Calculated properties

crystal & symmetry & method & remark & result \\
\hline
Cu$_{2}$MgMn$_{3}$O$_{8}$ & P4$_{3}$32 & r2SCAN+U & - & energy above hull 4 meV/atom; density 5.17 g/cm³ \\
Pb(AsF$_{6}$)$_{2}$ & P$\bar{4}$m2 & r2SCAN shifted to the HSE06 gap+SOC & - & refractive index at 589 nm (across c) 1.49; refractive index at 589 nm (along c) 1.50 \\
HfNiCuSi2 & I-4m2 & r²SCAN & metallic, and in good metals electrons carry most of the heat & electronic thermal conductivity by Wiedemann Franz at 300 K 62 W/(m K); bulk over shear modulus 1.98; longitudinal sound speed 5.84 km/s; transverse sound speed 3.20 km/s; mean sound speed 3.57 km/s; Debye temperature 445 K; minimum lattice thermal conductivity 1.2 W/(m K) \\
VNi4Pd2 & P1 & r²SCAN & - & electrons per atom (filled shells, V 3d) 3.8; band centre from the Fermi level (filled shells, V 3d) -2.55 eV; electrons per atom (filled shells, Ni 3d) 8.8; band centre from the Fermi level (filled shells, Ni 3d) -2.01 eV; electrons per atom (filled shells, Pd 4d) 9.3; band centre from the Fermi level (filled shells, Pd 4d) -3.70 eV \\